crystal & symmetry & system & theory & result \\
\hline
rhombohedral CdHg$_2$S$_4$Zn & R3m & neutral sulfur vacancy defect (next to 3 Cd and 1 Hg), 32-atom cell & GW (G0W0 from HSE06) & calculated widest gap in the density of states around E$_F$ 1.797 eV; calculated occupied-unoccupied gap 1.797 eV \\
MnB2SnO6 & R-3 & Si substituting for B, 1 in 8 & HISS & calculated widest gap in the density of states around E$_F$ 2.528 eV; calculated occupied-unoccupied gap 1.587 eV; net magnetic moment of the simulation cell (spin only) 19 μB; largest atomic spin magnetic moment 4.473 μB \\